Computed values

LAK gives a neutral native Li interstitial in Li2CaGe (Fm-3m) (64-atom supercell, elemental reference states) (remark: doubtful: it includes the strain energy of another functional's geometry) an E_f of 2.80 eV.